Sr2Zn3As2O2 [I4/mmm]; r2SCAN; volume per atom 17.6 Å3/atom